* (Be, Ti)-codoped GaN in the rocksalt structure (16.7% and 16.7% of cation sites, respectively), zero stress, one Ga32Be8Ti8N48 special quasirandom structure (SQS): r²SCAN+rVV10 mean Bader charge of Ga 1.75 e, mean Bader charge of Ti 2.10 e, mean Bader charge of Be 1.73 e, mean Bader charge of N -1.81 e
* amorphous Ga-Zn oxide (Ga:Zn = 1:5), O atom (bonded to 1 Ga and 2 Zn; 3.22 Å from the defect) at interstitial H (charge +1; as a hydroxyl; nearest metals Zn at 2.3 Å, Zn at 2.4 Å, Zn at 2.4 Å, Ga at 2.6 Å and Zn at 3.1 Å): r2SCAN (remark: not checked against measurements; a learned potential made the glass; includes a lasting rearrangement of the glass; without the cell's charged background, about 0.2 eV higher per unit of positive charge; with the core hole its sign may differ) initial-state O 1s binding-energy shift (relative to its element's mean in the defect-free film) -0.24 eV, initial-state O 1s binding-energy shift (relative to the same atom without the defect) 0.29 eV
* ZrAl in Cmcm, atomic site-swapping disorder, S_LRO = 0.00, versus 1 for the ordered crystal and 0 for random site occupancy: LDA on PBEsol geometries (remark: the lattice partly rebuilt itself on relaxing; a cell changed shape, which a film might not allow) density of states at the Fermi level 0.75 states/(eV atom), energy above the perfect crystal 0.185 eV/atom
* amorphous indium-zinc oxide (1:5 In:Zn), Zn atom (bonded to 4 O at 1.91 to 2.05 Å) (the lower in coupling of 2 such), pristine structure from quench run 4: r2SCAN (remark: such values missed their lab check; a learned potential made the glass) quadrupole coupling C_Q of ⁶⁷Zn 20.0 MHz, field-gradient asymmetry η 0.81
* hydroxylated h-La2O3(0001) with 10.0 OH nm⁻², Ti atom (in C4H13N2OTi; bonded to O and 2 N, and to 2 O of the surface) of the adsorbed product of the step O-Ti(NMe2)3* + H2O → O-Ti(NMe2)2(OH)* + HNMe2 (earlier: Ti(NMe2)4 binds at O-H and loses NMe2 as HNMe2), surface coverage 0.83 nm⁻²: PBEsol ΔSCF on r²SCAN+rVV10 geometries (remark: not checked against measurements; one of several forms of this termination; the surface is metastable, as it has a lower form; the product may have lower forms; a little less sure, as it converged slowly; less sure for a transition metal in a compound) core-level Ti 2p3/2 binding-energy shift (relative to Ti bonded to 4 N in gaseous Ti(NMe2)4) -0.73 eV
* amorphous mixed oxide of indium, gallium and zinc in the atomic proportions 2:1:2, Ga atom (bonded to 4 O; 3.60 Å from the defect) at interstitial H (charge -1; as a hydroxyl; nearest metals Zn at 2.3 Å, Zn at 2.4 Å, In at 2.4 Å, Zn at 2.5 Å and Ga at 3.3 Å): r2SCAN (remark: not checked against measurements; a learned potential made the glass; it may ionize in a larger cell; metals trap two of the electrons, and in HSE06 such forms are almost never as stable as charge +1; without the cell's charged background, about 0.2 eV higher per unit of positive charge; with the core hole its sign may differ) initial-state Ga 1s binding-energy shift (relative to its element's mean in the defect-free film) -0.18 eV, initial-state Ga 1s binding-energy shift (relative to the same atom without the defect) -0.23 eV
* the reaction SiH4* → SiH3* + H* on Ru(0001) precovered with 11.8 F per nm², 1.02 nm² cell: r²SCAN+rVV10//rev-vdW-DF2 (remark: the same calculation in rev-vdW-DF2 missed its lab check on clean surfaces' barriers; an adsorbed state may be short-lived; the barrier may be too high, as the path starts above the reactants' lowest state; the layer rearranges into a higher form than its reference, and a lower one may exist; a lower path, on which other bonds change too, may exist; the barrier may be too low, as DFT didn't follow the whole path) reverse activation barrier from the separately adsorbed products 0.43 eV
* (Ga, Lu) co-doped layered hexagonal AlN with 4.17% Ga and 4.17% Lu on the cation sites, layers held flat, zero stress, one Al44Ga2Lu2N48 special quasirandom structure (SQS): PBEsol (remark: not checked against measurements) energy relative to the wurtzite phase 191.8 meV per formula unit
* fully H-terminated diamond(111) (1 ML, one H per top-layer C), etch step (*C)2CH2 → the surface without it + CH2(g) (CH2 leaving; once the site has reacted with 1 H2), 0.88 nm² surface cell: HSE06-D3(BJ)//r²SCAN+rVV10 (remark: its k-points omit Γ, so the gap may be too wide) lowest unoccupied level of the slab (after the step, with any gaseous product gone, relative to vacuum) -0.92 eV
* Ti adatom on freestanding monolayer 2H-WS2 under 2% biaxial tensile strain: HSE06 (remark: such sites, shapes and spins missed their lab check) height of the Ti atom above the sheet's outer atomic plane (charge +1) 1.57 Å, Bader charge of the Ti atom (charge +1) 1.14 e, net spin moment (charge 0) 0.0 μB, distance from the Ti atom to its nearest neighbour, S (charge 0) 2.12 Å, Bader charge of the Ti atom (charge 0) 1.44 e
* normal Si-N bond close to the Si(001)/Si3N4 interface, 1.8 Å into the amorphous Si3N4 from interface 1, total charge 0, reaction: among the atoms of Si-N + H2O, a step that breaks Si-N and O-H and forms Si-O and N-H: r²SCAN+rVV10 + transition-state theory with a kT/h prefactor (remark: one path at one site in one model; a more direct path may be much lower; not checked against measurements) log10 of the zero-point-corrected forward rate per second (at 125 °C) -3.0, log10 of the zero-point-corrected forward rate per second (at 400 °C) 3.7, log10 of the zero-point-corrected reverse rate per second (at 125 °C) -5.2, log10 of the zero-point-corrected reverse rate per second (at 400 °C) 2.4
* amorphous InGaZnO4 with 6.9 OH per nm², C atom (in C4H12N2Sn; bonded to 3 H and N; one of 4 alike) of the adsorbed product of the step O-H* + O-Sn(NMe2)3* → (O)2Sn(NMe2)2* + HNMe2 (earlier: Sn(NMe2)4 binds at O-H and loses NMe2 as HNMe2), coverage 0.86 per nm²: PBEsol ΔSCF on r²SCAN+rVV10 geometries (remark: not checked against measurements; one small patch, and a learned potential made the glass; the surface is metastable, as it has a lower form; the product may have lower forms) core-level C 1s binding-energy shift (relative to C bonded to 3 H and N in gaseous Sn(NMe2)4) -1.05 eV
* one ruthenium atom incorporated on the silicon sublattice of ScSi at 5.4 Å below the scandium-terminated (010) face, unit-cell axes c < a < b: rev-vdW-DF2 (remark: this method missed its lab check on pure metals; run without spin, though it may be magnetic) substitution energy (Ru taken from solid Ru, Si returned to solid Si) 1.37 eV
* amorphous mixed oxide of indium, gallium and zinc in the atomic proportions 2:1:1, O atom (bonded to 1 In and 2 Ga at 1.81 to 2.20 Å), pristine structure from quench run 8: HSE06 on r²SCAN geometries (remark: such values missed their lab check; a learned potential made the glass) quadrupole coupling C_Q of ¹⁷O -4.77 MHz
* Al3Ni in Pnma, V(Al)–N(i) complex, Al vacancy at Wyckoff 8d: r2SCAN (remark: only metastable, as the same atoms are lower as a pair) relaxation volume (192-site supercell) 1.0 Å³, distance from the defect atom to the nearest Al atom 1.85 Å, distance from the N defect atom to the center of the vacant site 2.52 Å, Bader charge of the N defect atom -2.43 e
* Cl at the coincidence interface of Cu(111) with two sheets of 2H-MoS2, one solute atom per 1.04 nm², matched at 19:12 surface cells, rotated by 6.6°, MoS2 strained by -0.2% and -0.2%: rev-vdW-DF2 (remark: the same calculation in r2SCAN missed its lab check; an idealized interface, with no sites tried inside the MoS2) Rice-Wang change in the work of separation per solute atom (negative if embrittling) (solute on the Cu fracture surface) -2.03 eV